CdHgBe2S4 [P3m1] by r²SCAN → formation enthalpy -0.72 eV/atom
PbZnSSe [R3m] by GGA-PBE → formation enthalpy -0.56 eV/atom
Pd2NiPtGe4 [Pm] by GGA-PBEsol → formation enthalpy -0.46 eV/atom
warwickite Fe2BO4 [Pnma] by PBE+U → formation enthalpy -2.08 eV/atom
PdCd2Al [Pm] by GGA-PBEsol → formation enthalpy -0.28 eV/atom
Pb3ZrTi2O9 [P4mm] by LDA (remark: doubtful: it includes the strain energy of another functional's geometry) → formation enthalpy -2.70 eV/atom
MoP [P63/mmc] by revTPSS (remark: doubtful: it includes the strain energy of another functional's geometry) → formation enthalpy -0.67 eV/atom
HfSnS4 [Imma] by GGA-PBEsol → formation enthalpy -0.96 eV/atom
CdSiPSb [R3m] by PET-OMAD-S (machine-learned potential) → formation enthalpy 0.22 eV/atom
Cd5Al3 [Amm2] by GGA-PBEsol → formation enthalpy 0.13 eV/atom
Cu6TaNbS8 [P-42m] by GGA-PBEsol → formation enthalpy -0.63 eV/atom
Sr2TiNbO6 [P4/mmm] by GGA-PBE → formation enthalpy -3.01 eV/atom
Pd2Co2GeSi3 [Pm] by vdW-DF-cx (remark: doubtful: it includes the strain energy of another functional's geometry) → formation enthalpy -0.51 eV/atom
WMoO6 [Pmma] by GGA-PBE (remark: doubtful: it includes the strain energy of another functional's geometry) → formation enthalpy -2.01 eV/atom
Co2MoGe3 [Pmc21] by GGA-PBE → formation enthalpy -0.12 eV/atom
AuCuSn2 [R3] by GGA-PBE → formation enthalpy -0.10 eV/atom
MoTaW2 [Cmm2] by PET-OMat-S (machine-learned potential) → formation enthalpy -0.06 eV/atom
Na3InF6 [Fm-3m] by r²SCAN → formation enthalpy -2.83 eV/atom
ScSn2TaO6 [Pmm2] by MACE-MPA-0 (machine-learned potential) → formation enthalpy -2.46 eV/atom
Ti3TaO8 [Immm] by GGA-PBE (remark: doubtful: it includes the strain energy of another functional's geometry) → formation enthalpy -2.96 eV/atom
SnGe3Te4 [Cm] by GGA-PBE (remark: doubtful: it includes the strain energy of another functional's geometry) → formation enthalpy -0.11 eV/atom
Pb2HfRuO6 [C2/m] by vdW-DF2 → formation enthalpy -2.06 eV/atom
LaLuAl2O6 [Pmma], ordered Pmma structure with 33% unlike-atom pairs by GGA-PBE → formation enthalpy -3.26 eV/atom
PbSrTi2O6 [P4mm] by GGA-PBEsol → formation enthalpy -2.84 eV/atom
SiSn [I-4m2] by LDA → formation enthalpy 0.36 eV/atom
SbTiO3 [R3m] by GGA-PBEsol → formation enthalpy -2.08 eV/atom
K2PdF4 [I4/mmm] by rSCAN (remark: doubtful: it includes the strain energy of another functional's geometry) → formation enthalpy -2.30 eV/atom
HfNbO4 [I41/amd] by r²SCAN (remark: doubtful: it includes the strain energy of another functional's geometry) → formation enthalpy -3.19 eV/atom
Tb3Eu2CuBi3 [P63/mcm] by PBE+U → formation enthalpy -0.66 eV/atom
AsSbO4 [Pnna] by GGA-PBE → formation enthalpy -1.19 eV/atom
ZrSi7C5Ge3 [Pm] by GGA-PBEsol → formation enthalpy 0.07 eV/atom
Ba3SnTi2O9 [Amm2] by GGA-PBEsol → formation enthalpy -2.95 eV/atom